DFT results

DFT (LDA) gives orthorhombic ZrVCo$_{2}$Si$_{2}$ (zirconium vanadium cobalt silicide) (Pmn2$_{1}$, no. 31) (remark: doubtful: it includes the strain energy of another functional's geometry) an energy of formation of -0.69 eV per atom.